Simulation summary

At the DFT (r2SCAN) level, tetragonal Nb<sub>2</sub>Ir<sub>6</sub>AlSi<sub>3</sub> (I4mm) (remark: doubtful) shows an enthalpy of mixing ΔH<sub>mix</sub> from the P4/mmm end members NbIr<sub>3</sub>Al<sub>2</sub> and NbIr<sub>3</sub>Si<sub>2</sub> of -19.68 meV per atom.